First-principles data

* ordered K0.5Li0.5BO2 (space group I-4, no. 82): SOGGA (remark: doubtful: the cell and its end members may not have kept one structure) KBO2–LiBO2 mixing energy (I-42d endmembers as reference) 154.3 meV atom⁻¹